DFT results

Formula	Case	Method	Remark	Defect-induced Ga 2p core-level binding-energy shift without final-state effects, for an individual atom 3.6 Å from the defect centre [eV]	Defect-induced O 1s core-level binding-energy shift without final-state effects, for an individual atom 3.6 Å from the defect centre [eV]	Defect-induced Zn 2p core-level binding-energy shift without final-state effects, for an individual atom 3.9 Å from the defect centre [eV]	Defect-induced O 1s core-level binding-energy shift without final-state effects, for an individual atom 4.2 Å from the defect centre [eV]	Defect-induced Zn 2p core-level binding-energy shift without final-state effects, for an individual atom 4.4 Å from the defect centre [eV]
non-crystalline HfO2 layer over a non-crystalline InGaZn4O7 underlayer	Si on Zn's site with added H (charge +3; 3.7 Å into the amorphous InGaZn4O7 from the interface; nearest its centre are H at 1.4 Å, Si at 1.4 Å and O at 1.6 Å) in a stack	PBEsol on HSE06 geometries	atoms' shifts narrowly missed their lab check; one small model of the interface; includes a wider rearrangement of the stack	0.69	0.58	0.69	0.69	0.52